DFT results

| Compound | Symmetry | Case | Theory | Result | lab value |
|---|---|---|---|---|---|
| Re$_{3}$TaS$_{4}$Te$_{4}$ | R3m | arsenic at the tellurium position (next to 3 Re), 1 in 16 | r2SCAN meta-GGA | a-axis lattice constant 7.097 Å; c-axis length 18.37 Å; average distance from the impurity site to the 3 nearest atoms 2.604 Å; relative change in mean atomic volume -0.377 % | - |
| VCl2I | Amm2 | Pb substituting for V, 1 in 8 | r2SCAN+D3(BJ) | a-axis lattice constant 6.307 Å; b-axis length 11.78 Å; c-axis length 6.489 Å; average distance from the impurity site to the 4 nearest atoms 2.828 Å; relative change in mean atomic volume 3.577 % | - |
| AlAu$_{2}$Ba$_{6}$ | Fmmm | - | r2SCAN meta-GGA | a-axis lattice constant 5.829 Å; b-axis length 15.40 Å; c-axis length 17.37 Å | - |
| RuSbAs | P2$_{1}$/c | - | r2SCAN meta-GGA | a-axis lattice constant 6.205 Å; b-axis length 6.465 Å; c-axis length 6.503 Å; mass density 8.624 g/cm³; mean nearest-neighbour (NN) spacing 2.527 Å; lattice angle β of the conventional cell 118.5 degrees | RuSbAs (loellingite, Pnnm): density 8.45 g/cm³ (298 K) |
| Ti3Pt | Pm-3n | Mo substituting for Ti, 1 in 24 | r2SCAN meta-GGA | a-axis lattice constant 5.019 Å; average distance from the impurity site to the 14 nearest atoms 2.911 Å; relative change in mean atomic volume -0.196 % | - |
| AuCuO$_{2}$ | P6$_{3}$/mmc | sulfur at the oxygen position, 1 in 16 | r2SCAN meta-GGA | a-axis lattice constant 3.015 Å; c-axis length 12.29 Å; average distance from the impurity site to the 4 nearest atoms 2.188 Å; relative change in mean atomic volume 3.261 % | - |
| Ni2VS4 | Imma | - | DFT (PBEsol) | a-axis lattice constant 6.409 Å; b-axis length 6.895 Å; c-axis length 9.475 Å | - |
| Ba2LaTaO6 | R-3 | Sn substituting for La, 1 in 4 | r2SCAN meta-GGA | a-axis lattice constant 6.100 Å; c-axis length 14.78 Å; average distance from the impurity site to the 6 nearest atoms 2.281 Å; relative change in mean atomic volume -2.002 % | - |
| AlV$_{4}$MgC$_{2}$ | P$\bar{6}$m2 | - | r2SCAN meta-GGA | a-axis lattice constant 2.917 Å; c-axis length 13.57 Å; mass density 4.633 g/cm³; mean nearest-neighbour (NN) spacing 2.210 Å; min. internuclear distance 1.994 Å | - |
| Ru2Co2NiSi10 | - | (110) film, about 9 Å thick (on the ordered crystal's own axes) | DFT (PBEsol) | a-axis lattice constant 6.636 Å; b-axis length 6.795 Å; mean nearest-neighbour (NN) spacing 2.288 Å; geometric thickness (center to center of the outermost atoms) 8.585 Å | - |
| InIr$_{8}$La$_{3}$ | Cm | - | r2SCAN meta-GGA | a-axis lattice constant 9.377 Å; b-axis length 5.414 Å; c-axis length 9.420 Å | - |
| Pb$_{4}$ZnSe$_{4}$Te | I4mm | - | r2SCAN meta-GGA | a-axis lattice constant 4.408 Å; c-axis length 30.14 Å; mass density 7.585 g/cm³; mean nearest-neighbour (NN) spacing 2.763 Å; average distance from Zn to its 6 nearest neighbors 2.933 Å | - |
| InZr$_{2}$N MAX phase | - | silicon at the indium position, 1 in 8 | r2SCAN meta-GGA | a-axis lattice constant 3.282 Å; c-axis length 14.77 Å; average distance from the impurity site to the 12 nearest atoms 3.152 Å; relative change in mean atomic volume -1.459 % | - |
| Al$_{2}$Ga$_{2}$In$_{3}$As$_{7}$ | I$\bar{4}$m2 | - | DFT (PBEsol) | a-axis lattice constant 4.132 Å; c-axis length 40.94 Å | - |
| Y$_{2}$SrO$_{4}$ | I4$_{1}$/amd | sodium at the strontium position, 1 in 4 | r2SCAN meta-GGA | a-axis lattice constant 6.897 Å; c-axis length 9.766 Å; average distance from the impurity site to the 4 nearest atoms 2.401 Å; relative change in mean atomic volume -0.645 % | - |
| Pt4Ni2GeSi2 | Pm | Sb substituting for Si (site 2 of 2), 1 in 8 | r2SCAN meta-GGA | a-axis lattice constant 6.309 Å; b-axis length 3.604 Å; c-axis length 6.421 Å; average distance from the impurity site to the 9 nearest atoms 2.638 Å; relative change in mean atomic volume 2.541 % | - |
| Ni$_{5}$Ir | C2/m | - | r2SCAN meta-GGA | a-axis lattice constant 7.962 Å; b-axis length 3.569 Å; c-axis length 5.030 Å | - |
| SnAg$_{5}$ | Cmmm | - | r2SCAN meta-GGA | a-axis lattice constant 4.272 Å; b-axis length 12.04 Å; c-axis length 4.271 Å; mass density 9.949 g/cm³; mean nearest-neighbour (NN) spacing 2.900 Å; min. internuclear distance 2.871 Å | - |
| Pb2SeTe | P2/m | - | HSE06 hybrid DFT | a-axis lattice constant 7.769 Å; b-axis length 4.485 Å; c-axis length 11.00 Å; mass density 8.071 g/cm³; mean nearest-neighbour (NN) spacing 3.139 Å; lattice angle β of the conventional cell 90.09 degrees | - |
| Cu$_{3}$LaO$_{4}$ | Pm$\bar{3}$n | iron at the copper position, 1 in 12 | r2SCAN meta-GGA | a-axis lattice constant 5.755 Å; average distance from the impurity site to the 4 nearest atoms 1.899 Å; relative change in mean atomic volume 0.671 % | - |
| ordered HfS$_{0.6}$Se$_{1.4}$ | P3m1 | tellurium at the sulfur position (site 1 of 3), 1 in 9 | r2SCAN+D3(BJ) | a-axis lattice constant 3.717 Å; c-axis length 30.84 Å; average distance from the impurity site to the 3 nearest atoms 2.869 Å; relative change in mean atomic volume 1.719 % | - |
| Al$_{2}$GaP$_{3}$ | Pmm2 | - | r2SCAN meta-GGA | a-axis lattice constant 3.865 Å; b-axis length 11.60 Å; c-axis length 5.460 Å | - |
| Al$_{4}$CuAg | P3m1 | - | r2SCAN meta-GGA | a-axis lattice constant 2.824 Å; c-axis length 13.36 Å; mass density 5.029 g/cm³; mean nearest-neighbour (NN) spacing 2.707 Å; min. internuclear distance 2.531 Å | - |
| Ta3Mn | P4/mmm | Zr substituting for Ta (13-fold site), 1 in 24 | r2SCAN meta-GGA | a-axis lattice constant 3.129 Å; c-axis length 6.646 Å; average distance from the impurity site to the 13 nearest atoms 2.926 Å; relative change in mean atomic volume 0.686 % | - |